Formula  Case  Method  Remark  Result
(2×2)-O/Ru(0001) (0.25 ML, hcp hollow)  surface O atom (bonded to Ru, and to C of the adsorbate; 0.8 Å above the adsorbate-free surface's top heavy atom) beside reacted PhSH (split into C6H5S (on O and Ru) and H (on Ru)), surface coverage 0.99 nm⁻²  RPBE ΔSCF on r2SCAN+rVV10 geometries  its lab check passed, but had no case like this; other products may be lower  O 1s binding energy (referenced to the Fermi level, calibrated to one measured line) 529.75 eV
α-cristobalite SiO2 (101) with silanol number αOH = 4.9 nm⁻² (single silanols)  surface O atom (bonded to H and Si, and to Mo of the adsorbate; 0.3 Å below the adsorbate-free surface's top heavy atom) beside the adsorbed product of the step O-MoOCl3* + H → O-MoOCl2* + HCl (earlier: MoOCl4 binds at O-H and loses Cl as HCl), surface coverage 0.61 nm⁻²  PBEsol ΔSCF on r2SCAN+rVV10 geometries  its lab check passed, but had no case like this; the product may have lower forms  O 1s XPS peak position on a binding-energy scale zeroed at the adsorbate-free surface's vacuum level and calibrated with one measured line 539.24 eV; binding energy offset of the oxygen 1s photoemission peak from the substrate's own peak 1.30 eV
OH-terminated m-HfO2(-111) (terminal OH: 2.3 nm⁻², bridging OH: 2.3 nm⁻²)  surface O atom (bonded to 3 Hf, and to Mo of the adsorbate; 1.5 Å below the adsorbate-free surface's top heavy atom) beside the adsorbed product of the step O-H* + MoO2Cl2 → O-MoO2Cl* + HCl, surface coverage 0.76 nm⁻²  PBEsol ΔSCF on r2SCAN+rVV10 geometries  its lab check passed, but had no case like this; the product may have lower forms  O 1s XPS peak position on a binding-energy scale zeroed at the adsorbate-free surface's vacuum level and calibrated with one measured line 535.33 eV; binding energy offset of the oxygen 1s photoemission peak from the substrate's own peak -0.02 eV
clean Ir(111)  O atom (in MoO2; bonded to Mo) of the adsorbed product of the step MoO2Cl* → MoO2* + Cl* (earlier: MoO2Cl2 dissociates at its bond to Cl), surface coverage 0.98 nm⁻²  RPBE ΔSCF on r2SCAN+rVV10 geometries  its lab check passed, but had no case like this; the product may have lower forms  O 1s binding energy (referenced to the Fermi level, calibrated to one measured line) 529.11 eV
pair of Pt(111) electrodes separated by amorphous SiO2  mean line of the regular O atoms 3 to 5.5 Å from the metal in the amorphous SiO2 in a stack  r2SCAN ΔSCF  one small model of the interface; the stack has a lower, rebuilt form; the oxide's binding energies are probably too high  O 1s binding energy relative to the Fermi level, calibrated to one measured line 532.08 eV
hydroxylated α-Al2O3(0001) slab carrying 15.3 bridging OH groups per square nanometer of surface  surface O atom (bonded to H and 2 Al, and to Zn of the adsorbate; donating 2 H bonds to O; level with the adsorbate-free surface's top heavy atom) beside intact adsorbed ZnMe2, surface coverage 0.73 nm⁻²  PBEsol ΔSCF on r2SCAN+rVV10 geometries  its lab check passed, but had no case like this  O 1s XPS peak position on a binding-energy scale zeroed at the adsorbate-free surface's vacuum level and calibrated with one measured line 535.80 eV; binding energy offset of the oxygen 1s photoemission peak from the substrate's own peak 1.46 eV
hydroxylated monoclinic ZrO2(-111), with 4.5 bridging OH per nm²  surface O atom (bonded to H and Zr; accepting an H bond from N; 0.8 Å above the adsorbate-free surface's top heavy atom) beside intact adsorbed aniline, coverage 0.75 per nm²  PBEsol ΔSCF on r2SCAN+rVV10 geometries  its lab check passed, but had no case like this; a bond of the surface opens  O 1s XPS peak position on a binding-energy scale zeroed at the adsorbate-free surface's vacuum level and calibrated with one measured line 535.33 eV; binding energy offset of the oxygen 1s photoemission peak from the substrate's own peak 0.50 eV
bare NiSi(010), in the setting Pnma, whose b is the shortest axis  O atom (bonded to C and Si, and to Si of the surface) of intact adsorbed SiMe3(OMe), coverage 0.89 per nm²  RPBE ΔSCF on r2SCAN+rVV10 geometries  its lab check passed, but had no case like this; the thin slab distorts; the surface is metastable, as it has a lower form  O 1s binding energy (referenced to the Fermi level, calibrated to one measured line) 533.75 eV
amorphous InGaZnO4 with 6.9 OH per nm²  surface O atom (bonded to 2 H and In; donating an H bond to Cl, donating an H bond to O; 0.2 Å above the adsorbate-free surface's top heavy atom) beside intact adsorbed BCl3, coverage 0.86 per nm²  r2SCAN ΔSCF on r2SCAN+rVV10 geometries  its lab check passed, but had no case like this; one small patch, and a learned potential made the glass; the surface is metastable, as it has a lower form; a bond of the surface opens  O 1s XPS peak position on a binding-energy scale zeroed at the adsorbate-free surface's vacuum level and calibrated with one measured line 538.51 eV; binding energy offset of the oxygen 1s photoemission peak from the substrate's own peak 3.97 eV; O 1s BE shift from the substrate line (initial-state part only) 2.11 eV; final-state (screening) contribution to the O 1s binding energy shift from the substrate line 1.86 eV
clean h-La2O3(0001) surface  surface O atom (bonded to 4 La; 1.0 Å below the adsorbate-free surface's top heavy atom) beside the adsorbed product of the step SiMe3(NMe2) → SiMe3* + NMe2*, surface coverage 0.83 nm⁻²  HSE06 ΔSCF on r2SCAN+rVV10 geometries  its lab check passed, but had no case like this; the product may have lower forms; a little less sure, as it converged slowly  O 1s XPS peak position on a binding-energy scale zeroed at the adsorbate-free surface's vacuum level and calibrated with one measured line 532.91 eV
TiN(111), with a full layer of O in the places of the next N, and H on one O in three  surface O atom (bonded to H and 3 Ti; level with the surface's top heavy atom; one of 4 alike)  PBEsol ΔSCF on r2SCAN+rVV10 geometries  its lab check passed, but had no case like this; an idealized termination  O 1s binding energy (referenced to the Fermi level, calibrated to one measured line) 532.58 eV
amorphous HfO2 capacitor with TaN(001) electrodes and 4.8 excess O atoms per nm²  O atom (bonded to 4 Hf at 2.14 to 2.33 Å; 4.2 Å into the amorphous HfO2 from the electrode's outer plane) in a stack  PBEsol ΔSCF on r2SCAN geometries  atoms' shifts narrowly missed their lab check; one small model of the interface; the stack has a lower, rebuilt form; the oxide's binding energies are probably too high  O 1s binding energy relative to the Fermi level, calibrated to one measured line 531.28 eV
β-Si3N4(0001) with 6.0 F and 6.0 NH per nm²  O atom (in C4H12HfO4; bonded to C and Hf, and to Si of the surface) of reacted Hf(OMe)4 (turned into C4H12FHfO4 (with F from the slab, on Si)), surface coverage 0.67 nm⁻²  r2SCAN ΔSCF on r2SCAN+rVV10 geometries  its lab check passed, but had no case like this; other products may be lower  O 1s XPS peak position on a binding-energy scale zeroed at the adsorbate-free surface's vacuum level and calibrated with one measured line 538.26 eV
hydroxylated wurtzite ZnO(0001), with 5.6 bridging OH per nm²  surface O atom (bonded to H and 2 Zn; accepting an H bond from N; 0.3 Å above the adsorbate-free surface's top heavy atom; one of 2 alike) beside intact adsorbed aniline, coverage 0.92 per nm²  r2SCAN ΔSCF on r2SCAN+rVV10 geometries  the slab has an unscreened polarization field; the slab's own field lowers the top's lines by roughly 0.2 eV against the substrate's; a bond of the surface opens  O 1s XPS peak position on a binding-energy scale zeroed at the adsorbate-free surface's vacuum level and calibrated with one measured line 534.40 eV; binding energy offset of the oxygen 1s photoemission peak from the substrate's own peak 1.12 eV; O 1s BE shift from the substrate line (initial-state part only) 0.09 eV
clean Rh(111)  O atom (bonded to H and C) of intact adsorbed acetic acid, surface coverage 1.01 nm⁻²  PBEsol ΔSCF on r2SCAN+rVV10 geometries  -  O 1s binding energy (referenced to the Fermi level, calibrated to one measured line) 533.00 eV
adsorbate-free Y2O3(111) in the bixbyite structure  surface O atom (bonded to 3 Y; 0.3 Å below the surface's top heavy atom; one of 12 alike)  r2SCAN ΔSCF on r2SCAN+rVV10 geometries  its lab check passed, but had no case like this  O 1s photoelectron peak position on a vacuum-referenced binding-energy scale calibrated with one experimental line 533.09 eV; binding energy offset of the oxygen 1s photoemission peak from the substrate's own peak -0.72 eV; O 1s BE shift from the substrate line (initial-state part only) -0.86 eV; final-state (screening) contribution to the O 1s binding energy shift from the substrate line 0.14 eV
F-covered Si(100)-p(2×1) with all dimers doubly occupied (one F per dimer Si)  O atom (in C7H5CoO2; bonded to C, and to Si of the surface) of reacted CoCp(CO)2 (inserted into a surface Si-Si bond), surface coverage 0.85 nm⁻²  r2SCAN ΔSCF on r2SCAN+rVV10 geometries  its lab check passed, but had no case like this; other products may be lower  O 1s XPS peak position on a binding-energy scale zeroed at the adsorbate-free surface's vacuum level and calibrated with one measured line 538.09 eV
fluorinated MgO(111), with 13.1 bridging F per nm²  -  r2SCAN ΔSCF on r2SCAN+rVV10 geometries  its lab check passed, but had no case like this  EB(O 1s) (interior site ~3 Å deep, E_vac = 0, calibrated to one experimental line) 536.69 eV
monoclinic ZrO2(010) sandwiched between TiN(001) electrodes with an excess of 5.5 O atoms/nm²  added O atom (bonded to 1 Ti at 1.76 Å and 1 Zr at 2.00 Å with an angle of 135°; 1.8 Å into the monoclinic ZrO2(010) from the electrode's outer plane) at interstitial O (1.8 Å into the monoclinic ZrO2(010) from the electrode's outer plane) in a stack  PBEsol ΔSCF on r2SCAN geometries  atoms' shifts narrowly missed their lab check; one small model of the interface; includes a wider rearrangement of the stack; the oxide's binding energies are probably too high  O 1s binding energy relative to the Fermi level, calibrated to one measured line 529.50 eV
clean AlN(10-10)  O atom (in C2H5O; bonded to C, and to Al of the surface) of reacted EtOH (split into C2H5O (on Al) and H (on N)), surface coverage 1.08 nm⁻²  r2SCAN ΔSCF on r2SCAN+rVV10 geometries  its lab check passed, but had no case like this; other products may be lower  O 1s XPS peak position on a binding-energy scale zeroed at the adsorbate-free surface's vacuum level and calibrated with one measured line 535.57 eV
hydroxylated (001) face of anatase-phase TiO2 bearing 4.7 terminal OH groups per square nanometer  surface O atom (bonded to Ti, and to Hf of the adsorbate; accepting an H bond from O; 0.2 Å above the adsorbate-free surface's top heavy atom) beside reacted HfCp(NMe2)3 (turned into C11H24HfN3 (with H from the slab, on O)), surface coverage 0.78 nm⁻²  HSE06 ΔSCF on r2SCAN+rVV10 geometries  its lab check passed, but had no case like this; the real surface's full reconstruction is left out; other products may be lower  O 1s XPS peak position on a binding-energy scale zeroed at the adsorbate-free surface's vacuum level and calibrated with one measured line 535.22 eV; binding energy offset of the oxygen 1s photoemission peak from the substrate's own peak -0.54 eV
TiSi2(001) (Strukturbericht C54, clean surface)  O atom (bonded to C; O-C 1.15 Å; one of 3 alike) of intact adsorbed W(CO)6, surface coverage 0.64 nm⁻²  PBEsol ΔSCF on r2SCAN+rVV10 geometries  its lab check passed, but had no case like this; the thin slab distorts; the surface is metastable, as it has a lower form; at best metastable, as a reacted form is lower; a charge-transfer final state, so the main line may lie higher  O 1s binding energy (referenced to the Fermi level, calibrated to one measured line) 532.49 eV
bare rutile-phase SnO2 (110) substrate  surface O atom (bonded to 3 Sn; 2.6 Å below the surface's top heavy atom; one of 6 alike)  HSE06 ΔSCF on r2SCAN+rVV10 geometries  its lab check passed, but had no case like this  O 1s photoelectron peak position on a vacuum-referenced binding-energy scale calibrated with one experimental line 536.45 eV; binding energy offset of the oxygen 1s photoemission peak from the substrate's own peak -0.55 eV
hydrogen-terminated 4H-SiC(0001) with a single Si–H bond on every outermost Si atom  O atom (in H3O4Ru; bonded to H and Ru, and to Si of the surface; O-Ru 2.14 Å, O-surface Si 1.76 Å; one of 2 alike) of reacted RuO4 (split into ORu (on C and Si) and 3 × OH (with H from the slab, on Si)), surface coverage 1.02 nm⁻²  PBEsol ΔSCF on r2SCAN+rVV10 geometries  its lab check passed, but had no case like this; other products may be lower  O 1s XPS peak position on a binding-energy scale zeroed at the adsorbate-free surface's vacuum level and calibrated with one measured line 537.04 eV